DFT results

Within r²SCAN+rVV10, the reaction O-Si(OH)(OEt)2* + H2O → O-Si(OH)2(OEt)* + EtOH (co-reactant's ligand exchange; following O-H* + Si(OEt)4 → O-Si(OEt)3* + EtOH and then O-Si(OEt)3* + H2O → O-Si(OH)(OEt)2* + EtOH; the grafted Si is bonded to one O of the surface) on α-cristobalite SiO2(101) with 4.9 single silanols per nm² (1.63 nm² cell) (remark: not checked against measurements) is found to have an adsorption energy before reaction (negative if bound) of -0.82 eV, a reaction energy (from the separated reactants to the separated products) of 0.32 eV, a reaction energy (from the separated reactants to the separated products, at the best site found) of 0.11 eV, a reaction energy (from the separated reactants to the adsorbed products, before desorption) of -0.72 eV and a desorption energy of the gaseous product of 1.04 eV.
Within r²SCAN+rVV10, the reaction SiH2Br2(g) → SiH2Br* + Br* (dissociative adsorption; SiH2Br goes to the Ge rest atom and Br to the Ge adatom) at an adatom and the nearest rest atom (bare Ge and bare Ge) on clean adatom-covered Ge(111)-(2×2) surface (1.66 nm² cell) (remark: not checked against measurements) is found to have an adsorption energy before reaction (negative if bound) of -0.44 eV and a reaction energy (from the separated reactants to the product) of -1.31 eV.
The etch step (*Ge)(*GeCl)(*Si)SiCl + H(g) → Si-H-Ge, with the radical bridging the two atoms whose bond has parted (H• breaking the Si-Ge back bond, from the Si side) on Si0.5Ge0.5(100)-(2×1), with one Cl on each dimer atom (1.22 nm² cell) was studied in RPBE//r²SCAN+rVV10 (remark: not checked against measurements; one random arrangement of the alloy), where its adsorption energy before reaction (negative if bound) equals 0.10 eV.
Within HSE06-D3(BJ)//r²SCAN+rVV10, the etch step CF3I(g) → CF3 (on 1 O) + I (on 1 Ge) (CF3I breaking its C-I bond) on clean rutile GeO₂(110) surface (1.07 nm² cell) (remark: not checked against measurements; sensitive to the slab's thickness) is found to have an adsorption energy before reaction (negative if bound) of -0.76 eV and a reaction energy (from the separated reactants to the product) of -1.92 eV.
The reaction H2O(g) → OH* + H* (dissociative adsorption) at two top atoms that face each other across a trough (bare Si and bare Si) on otherwise H-covered Si(110) (1.25 nm² cell) was studied in rev-vdW-DF2//r²SCAN+rVV10 (remark: not checked against measurements), where its adsorption energy before reaction (negative if bound) equals -0.20 eV and its reaction energy (from the separated reactants to the product) equals -2.80 eV.
The ligand transfer F* + CCl4 → Cl* + CFCl3, which hands Cl to a top Zn atom (originally bonded to 5 F) on ZnF₂ (110) surface (1.65 nm² cell) was studied in r²SCAN+rVV10 (remark: not checked against measurements), where its adsorption energy before reaction (negative if bound) equals -0.81 eV, its reaction energy (from the separated reactants to the separated products) equals -0.52 eV, its reaction energy (from the separated reactants to the adsorbed products, before desorption) equals -1.31 eV and its desorption energy of the gaseous product equals 0.80 eV.
The reaction Ta-N-H* + TaCl5 → Ta-N-TaCl4* + HCl (next cycle's ligand exchange; following N-H* + TaCl5 → N-TaCl4* + HCl and then N-TaCl4* + NH3 → N-TaCl3(NH2)* + HCl and then N-TaCl3(NH2)* + NH3 → N-TaCl2(NH2)2* + HCl and then N-TaCl2(NH2)2* + NH3 → N-TaCl(NH2)3* + HCl and then N-TaCl(NH2)3* + NH3 → N-Ta(NH2)4* + HCl; the grafted Ta is bonded to one NH of the surface) on β-phase Si₃N₄(0001) at coverages of 6.0 NH₂ nm⁻² and 6.0 NH nm⁻² (1.50 nm² cell) was studied in r²SCAN+rVV10 (remark: not checked against measurements), where its adsorption energy before reaction (negative if bound) equals -2.13 eV, its reaction energy (from the separated reactants to the separated products) equals -1.01 eV, its reaction energy (from the separated reactants to the separated products, at the best site found) equals -1.12 eV, its reaction energy (from the separated reactants to the adsorbed products, before desorption) equals -1.47 eV and its desorption energy of the gaseous product equals 0.45 eV.
Within rev-vdW-DF2//r²SCAN+rVV10, the reaction O-H* + AlMe3 → O-AlMe2* + CH4 (first ligand exchange) on hydroxylated monoclinic HfO2(-111), with 2.3 terminal OH, 2.3 bridging OH and 2.3 H2O per nm² (1.31 nm² cell) (remark: not checked against measurements; other bonds change too) is found to have an adsorption energy before reaction (negative if bound) of -1.32 eV.
The ligand transfer F* + BCl3 → Cl* + BFCl2, which hands Cl to a top Mg atom (originally bonded to 5 F; already with 1 Cl in place of as many F) on MgF₂ (110) surface (1.58 nm² cell) was studied in ωB97M-V//r²SCAN+rVV10 (remark: not checked against measurements), where its adsorption energy before reaction (negative if bound) equals -1.09 eV and its reaction energy (from the separated reactants to the adsorbed products, before desorption) equals -0.40 eV.
The reaction NH2(g) + H* → NH3(g) (abstraction by a radical) at a surface C atom on H-passivated diamond(111) (0.88 nm² cell) was studied in HSE06-D3(BJ)//r²SCAN+rVV10 (remark: not checked against measurements), where its adsorption energy before reaction (negative if bound) equals -0.15 eV, its reaction energy (from the separated reactants to the separated products) equals -0.40 eV, its reaction energy (from the separated reactants to the adsorbed products, before desorption) equals -0.63 eV and its desorption energy of the gaseous product equals 0.22 eV.
Within rev-vdW-DF2//r²SCAN+rVV10, the ligand transfer F* + TiCl4 → Cl* + TiFCl3, which hands Cl to a top Zr atom (originally bonded to 6 F; already with 2 Cl in place of as many F) on β-ZrF4(100) (1.54 nm² cell) (remark: not checked against measurements) is found to have an adsorption energy before reaction (negative if bound) of -0.49 eV.